Simulation summary

crystal	symmetry	case	theory	remark	result	experimental value
Cd2Mg2SSe3	Amm2, no. 38	-	HSE06	-	lowest zone-centre optic mode frequency (negative when imaginary) 39.12 1/cm	-
MgThBr6	P-31m, no. 162	-	SevenNet-l3i5+D3(BJ) (machine-learned potential)	-	E_form -1.83 eV atom⁻¹	-
InGa2Al2As5	I-4m2, no. 119	-1.5% [110] uniaxial strain	HSE06	-	computed minimum direct energy gap 1.408 eV; ΔE vs. the undeformed cell 1.272 meV atom⁻¹; σ (uniaxial, tension positive) -1.114 GPa	-
Sr2PtO4	Cmmm, no. 65	-	PBEsol	-	conduction-band effective mass 1.57 m₀	-
Mg2Ge4Te3Se3	Cm	-	PBEsol	doubtful	directionally averaged hole effective mass (harmonic mean) 0.287 m₀	-
LiSnAs	R-3m, no. 166	-	BEEF-vdW	-	E_form -0.38 eV atom⁻¹	-
MgCd2Zn2S5	R3m, no. 160	-	vdW-DF2	-	computed bandgap energy 1.49 eV	-
AlB2-type hafnium diboride	-	-	rMS-RPBEl	-	E_form -1.04 eV atom⁻¹	formation enthalpy -80 kcal/mol, or -1.16 eV/atom (298 K)
Sr2Au3Pb	R-3m, no. 166	same cell size and shape as Sr2Au3Ge	PBEsol	doubtful	density of states within about 0.2 eV of the Fermi energy 0.390 states/eV per atom	-
La2AlSi2	Immm, no. 71	-	r²SCAN	-	electrical resistivity at 300 K 58.2 μΩ cm	-
RbAgSiF6	P312, no. 149	-	MVS	-	computed minimum direct energy gap 4.157 eV	-
Ti4Ga3Hg	I4/mmm, no. 139	same cell size and shape as Ti4Cu3Hg	PBEsol	-	lowest zone-centre optic mode frequency (negative when imaginary) 103.1 1/cm	-
Zr3VCo2	Fmm2, no. 42	-	HSE06	-	E_form 0.11 eV atom⁻¹	-
ScN	P-6m2	-	PET-OMat-S (machine-learned potential)	-	E_form -1.45 eV atom⁻¹	ScN (Fm-3m): formation enthalpy -75 kcal/mol, or -1.63 eV/atom (298 K)
TaNb2Cr2Mo	Cmmm, no. 65	biaxial ε∥ = -2.4%, (010) plane	PBEsol	-	density of states within about 0.2 eV of the Fermi energy 0.754 states/eV per atom; ΔE vs. the undeformed cell 20.11 meV atom⁻¹; average in-plane normal stress (+ tensile, − compressive) -9.345 GPa	-
MoNbW2C2	Pm, no. 6	-	PBEsol	without LO-TO splitting	ω_max(Γ) 696 1/cm	-
Pb2ZnSn3Se6	C2/m	on the lattice of Pb2CdSn3Se6	r²SCAN	-	lowest zone-centre optic mode frequency (negative when imaginary) -89.20 1/cm	-
Al4P2AsSb	Pmm2	-	GFN1-xTB (tight binding)	-	cell volume per atom 22.2 Å³/atom	-
TiTaInC	P-6m2	on the lattice of TiVInC	r²SCAN	-	ρph(300 K) in the ab plane 19.19 μΩ cm; c-axis electron-phonon resistivity at 300 K 40.38 μΩ cm; λep 0.281; electronic MFP λe (T = 300 K) 11.06 nm	-
magnesium germanium diphosphide (MgGeP2)	P-4m2, no. 115	-1.5% [100] uniaxial strain	r²SCAN	-	cell parameter along the c axis 5.955 Å; volumetric mass density 3.041 g/cc; mean NN distance 2.384 Å; minimum first-shell distance around Mg 2.492 Å; maximum distance from Mg to its first-shell neighbors 2.497 Å; mean strain normal to the load axis 0.294 %	unstrained MgGeP2 (sphalerite, F-43m): density 2.92 g/cm³ (298 K, X-ray)
TaCo3	I4/mmm, no. 139	-	LDA (VWN)	-	density of states within about 0.2 eV of the Fermi energy 1.159 states/eV per atom; average band velocity magnitude at EF 2.313 10⁵ m/s; near-EF spin polarization -33.81 %; largest local magnetic moment (spin contribution) 0.827 Bohr magnetons	-
Hf2SnSb3	P-4m2	+1.5% biaxial strain in the (100) plane	PBEsol	without LO-TO splitting	ω_max(Γ) 202 1/cm	-
Al4NPSbAs	I-4, no. 82	-	mBJ	-	directionally averaged hole effective mass (harmonic mean) 0.942 m₀	-
B2PAs	Pmc21, no. 26	biaxial ε∥ = -1.2%, (001) plane	HSE06	-	lowest zone-centre optic mode frequency (negative when imaginary) 146.5 1/cm	-
K2CaGeO4	I-4, no. 82	-	r²SCAN+D3(BJ)	-	lowest zone-centre optic mode frequency (negative when imaginary) 67.34 1/cm; mean electronic dielectric constant ε∞ 2.712; directionally averaged long-wavelength refractive index 1.647; birefringence (ne − no) -0.026	-
TlIn4Cl2Br3	C2/m, no. 12	-	r²SCAN+rVV10	-	computed bandgap energy 1.38 eV	-
Ni6Ge2Si	P-6, no. 174	-	MACE-MPA-0 (machine-learned potential)	-	bulk modulus K 182 GPa	-
Mg3AuAg2	P4/mmm	-	PET-MAD-S 1.6 (machine-learned potential)	-	arithmetic mean of the Voigt and Reuss shear moduli 29.84 GPa; VRH-averaged elastic modulus E 78.48 GPa; elastic constant C11 85.99 GPa; elastic constant C12 63.75 GPa; elastic constant C13 62.18 GPa; elastic constant C33 88.15 GPa	-
titanium (Ti)	P6/mmm, no. 191	+2.4% strain along [1-100], no Poisson relaxation	HSE06	-	lowest zone-centre optic mode frequency (negative when imaginary) 52.06 1/cm	-
TaNb	Cmme	on the lattice of TaW	PBEsol	-	density of states within about 0.2 eV of the Fermi energy 1.328 states/eV per atom; average band velocity magnitude at EF 4.715 10⁵ m/s; Drude ħω_p (rms average over x, y and z) 8.862 eV; orientation-averaged ρλ product 4.196 10⁻¹⁶ Ω m²	-
MgCr2SnO6	R3, no. 146	-	TASK	-	magnetization M 0.60 Bohr magnetons per atom	-
In4Sn2TeS	I-4, no. 82	same cell size and shape as Ga4Sn2TeS	PET-MAD-S 1.6 (machine-learned potential)	-	lowest zone-centre optic mode frequency (negative when imaginary) -39.92 1/cm	-